an O vacancy with added N near the interface of SiO2 on Si0.75Ge0.25(001) strained to Si (0.3 Å into the Si0.75Ge0.25 from interface 1) was studied in HISS (remark: one site in one model; not checked against measurements), where its binding energy (positive if bound) relative to a free N atom (charge 0 before and after) equals 5.52 eV, its binding energy (positive if bound) relative to a free N atom (Fermi level at mid-gap of Si0.75Ge0.25) equals 5.83 eV and its binding energy (positive if bound) relative to a free N atom (Fermi level at the CBM of Si0.75Ge0.25) equals 6.42 eV.

Within r²SCAN, a Ga atom (bonded to 4 O; 3.15 Å from the defect) at interstitial H (charge -1; as H on metal; nearest metals Zn at 1.6 Å, Zn at 1.9 Å, Ga at 2.5 Å, Zn at 2.6 Å and Ga at 3.0 Å) in In-Ga-Zn oxide (amorphous, 1:1:2 metal atomic ratio) (remark: not checked against measurements; a learned potential made the glass; usually not the lowest form at this charge; without the cell's charged background, about 0.2 eV higher per unit of positive charge; with the core hole its sign may differ) is found to have an initial-state Ga 1s binding-energy shift (relative to its element's mean in the defect-free film) of -0.04 eV and an initial-state Ga 1s binding-energy shift (relative to the same atom without the defect) of 0.03 eV.

Within r²SCAN, the W-Si pair (W_Hf–Si_Hf) in HfZrO₄ (Pc, monoclinic) (polar orthorhombic phase, Hf and Zr in alternate (001) planes, charge +2, C1 symmetry, local vibrational mode: the highest of 3 found about its light atoms) (remark: its lab check passed, but had no case like this) is found to have an isotope shift of the harmonic wavenumber (³⁰Si in place of ²⁸Si at the defect's Si) of -5.6 cm-1 and an isotope shift of the harmonic wavenumber (¹⁸O in place of ¹⁶O at an O 1.67 Å from the defect's Si) of -33.1 cm-1.

the reaction Rh(EtCp)(chd)* → Rh(EtCp)* + chd* on Rh(111) precovered with 7.6 O per nm² (1.57 nm² cell, chd: 1,3-cyclohexadiene) was studied in harmonic transition-state theory on RPBE//rev-vdW-DF2 (remark: the layer has a lower arrangement that the search missed; counts from the reactant's rearranged layer; the top may be too high, as its layer is in a higher form than the reactant's; the search may have missed a lower arrangement of the layer; any barrier to entering the layer is left out; DFT didn't follow the whole path; may be too fast, as any rise to the separated fragments isn't counted), where its log10 of the reaction probability per collision from the gas (300 °C, if the layer doesn't block it) equals -20.2.

the gas-phase dissociative electron attachment e⁻ + TaO(OH)(OtBu)2 → TaO(OH)(OtBu) + OtBu⁻ was studied in r²SCAN-D4//ωB97X-D3(BJ) (remark: not checked against measurements), where its thermochemical threshold energy at 0 K equals 3.33 eV.

Within rev-vdW-DF2//r²SCAN+rVV10, the ligand transfer F* + BBr3 → Br* + BFBr2, which hands Br to a top Ga atom (originally bonded to 5 F) on GaF₃(01-12) at its fivefold site (2.01 nm² slab cell) (remark: r2SCAN+rVV10 missed its lab check on barriers; a lower path may exist; the saddle may be that of another motion) is found to have an activation barrier (from the adsorbed state) of 0.11 eV, a transition-state energy (relative to the separated reactants) of -0.89 eV and a reverse barrier (from the adsorbed products) of 0.10 eV.

Ir solute at the Σ9(114)[1-10] STGB in bcc Mo (one solute per 0.84 nm² of boundary area) was studied in r²SCAN (remark: not checked against measurements), where its free-surface segregation energy from a substitutional site in bulk Mo (negative if bound) (solute at its most stable site on either fracture surface) equals -1.22 eV.

the gas-phase dissociative ionization e⁻ + V(NtBu)F3 → V(NtBu)F2⁺ + F + 2 e⁻ was studied in r²SCAN-D4//ωB97X-D3(BJ) (remark: not checked against measurements), where its thermochemical threshold energy at 0 K equals 13.76 eV.

The Si-N pair (Si_Hf–N_O) in HfSiO₄ (I4₁/amd, tetragonal) (charge 0, spin 1/2, about Cs symmetry, nucleus: N with 2 Si at 1.78 to 1.93 Å and 1 Hf at 2.41 Å, part of the defect and with the most spin) was studied in r²SCAN on HSE06 geometries (remark: in a test radical the isotropic part was over 25% off the all-electron value), where its isotropic ¹⁴N hyperfine coupling a equals 58.9 MHz and its axial ¹⁴N hyperfine coupling b (A∥ = a + 2b) equals 40.4 MHz.

the aqueous cleavage of the Si-Si bond of SiH-Si at a corner of a ten-atom cage cut from silicon and capped with H, as on a (111) face (a cluster model of silicon) by F⁻ with NH4⁺ (3 further explicit waters, etchant at 1 mol/L, its parts already together, direct path with no adduct) was studied in ωB97M-V/SMD//B3LYP-D4 (remark: this method missed its lab check; the change with temperature is unreliable; rough, as its top isn't a saddle; B3LYP-D4 and ωB97M-V disagree, so the saddle may be misplaced), where its Gibbs energy barrier at 80 °C (largest rise from the reactants or any minimum reached first) equals 120.5 kJ/mol and its log10 of the Eyring rate per bond in s⁻¹ (80 °C, 1 mol/L of preassociated etchant) equals -5.0.

Within PBEsol, the band of the torsion of OH bonded to Hf (mixed with the Hf-O stretch of OH bonded to Hf; one mode per cell) at the reacting site before the step O-H* + GaEt3 → O-GaEt2* + C2H6 on hydroxylated (-111)-oriented monoclinic HfO₂ surface with 2.3 × 10¹⁴ terminal and 2.3 × 10¹⁴ bridging OH per cm² (1.3 nm² per periodic cell) (remark: such values missed their lab check in r2SCAN+rVV10) is found to have a harmonic wavenumber of 537 cm-1.

one adsorbed Si atom on an Ru(10-10) substrate was studied in transition-state theory on RPBE with PBEsol's prefactor (remark: the same calculation in r2SCAN+rVV10 missed its lab check on barriers; the program warned about an electronic state; the slab's magnetism may be an artefact), where its rate per path of hopping in the second easiest direction (25 °C) equals 2.3e-07 s⁻¹, its rate per path of hopping in the second easiest direction (100 °C) equals 0.0017 s⁻¹, its rate per path of hopping in the second easiest direction (250 °C) equals 45 s⁻¹ and its rate per path of hopping in the second easiest direction (400 °C) equals 13000 s⁻¹.